First-principles data

BaPt2Al2 [#139]
functional: PBEsol
B_0: 79 GPa

Nb2CrRu [#225]
functional: HSE06
remark: doubtful: it includes the strain energy of another functional's geometry
formation enthalpy: -0.09 eV atom⁻¹

Al2InGaTe2SeS [#8]
functional: rVV10
B_0: 26 GPa

RhSbO4 [#65]
functional: r2SCAN
volume: 11.1 Å^3/atom

Hf2GaC [R-3m]
functional: PBEsol
B_0: 147 GPa

TaMoVCrC2 [P4mm], +1% uniaxial strain along [110]
functional: MS-PBEl
electronic density of states near the Fermi level (within about 0.2 eV): 0.506 states/eV per atom
strain energy: 1.960 meV atom⁻¹
uniaxial tensile stress (negative in compression): 5.580 GPa

K2NaZnF6 [Fm-3m]
functional: WC
volume: 14.4 Å^3/atom

Sn3S2Se4 [#8]
functional: PBEsol+D3(BJ)
remark: doubtful
m_e*: 0.34 m₀

RhCu [Pm-3m]
functional: MACE-MPA-0 (machine-learned potential)
formation enthalpy: 0.16 eV atom⁻¹

Pt4Au [R-3m]
functional: PET-OMAD-S (machine-learned potential)
volume: 15.4 Å^3/atom

MgBi2F8 [#12]
functional: r²SCAN+rVV10
formation enthalpy: -2.96 eV atom⁻¹

Ca2PtNiN [#123]
functional: HSE06
calculated energy gap: 0.00 eV

LaYO4 [#8]
functional: LC-ωPBE+SOC
volume: 14.0 Å^3/atom

VCr3B2 [#42], ε_[001] = +1.6%, uniaxial
functional: r²SCAN+rVV10
volume: 9.6 Å^3/atom

Ta3InB [#221]
functional: PET-MAD-S 1.6 (machine-learned potential)
B_0: 190 GPa

tetragonal perovskite strontium stannate
functional: PBEsol
ε_s: 19.9
lab value: SrSnO3 (Pnma): static permittivity 12 (ceramic)

Mo3Rh2Co [P-6m2], at 2 GPa
functional: PBEsol+SOC
electronic density of states near the Fermi level (within about 0.2 eV): 0.973 states/eV per atom
maximum local spin moment: 0.505 μ_B
maximum absolute m_orb over all atomic sites: 0.040 μ_B

CdHgZn2S4 [#111]
functional: GLLB-SC
calculated E_g^dir: 1.988 eV

Cs2AgYCl6 [Fm-3m]
functional: r2SCAN
calculated density: 3.652 g/cm³
mean nearest-neighbor separation: 2.869 Å
unit-cell parameter a: 10.71 Å
mean distance between the yttrium site and the 6 closest atoms: 2.627 Å
lab value: a = 10.698 Å (cubic elpasolite (K2NaAlF6 type))

AgPbSeF [#129], biaxially strained by -1.5% in the (001) plane
functional: HISS
calculated E_g^dir: 2.732 eV

zinc blende Si0.5Ge0.5 [#216], at 4.5 gigapascals
functional: PBEsol
Voigt–Reuss–Hill shear modulus: 59.50 GPa
E_Hill: 149.1 GPa
C11: 158.3 GPa
C12: 71.67 GPa
C44: 73.57 GPa

V3Fe [#223], biaxially strained by -1.5% in the (001) plane
functional: HSE06
volume: 11.8 Å^3/atom

CuSiS3 [Pmma]
functional: r²SCAN+D3(BJ)
electronic density of states near the Fermi level (within about 0.4 eV): 0.347 states/eV per atom
Voigt–Reuss–Hill shear modulus: 16.29 GPa
E_Hill: 42.14 GPa
ω_max(Γ) of the simulation cell: 550.1 cm-1
ν_VRH: 0.293

MgAs2 [I4122], at 3 GPa
functional: PBEsol
remark: without LO-TO splitting
highest Γ-point phonon frequency: 335 cm-1